First-principles data

[PBEsol] Nb diffusion along the Σ7 (21-30)[0001] symmetric tilt grain boundary in hcp Ru (remark: the same calculation in r2SCAN missed its lab check): energy penalty for substitutional occupancy by Nb relative to its most stable state there = 0.00 eV, ΔE(Nb_Ru–V_Ru) vs. the lowest-energy Nb configuration there = 1.35 eV, Nb interstitial(cy) energy relative to the Nb ground-state configuration there = 1.18 eV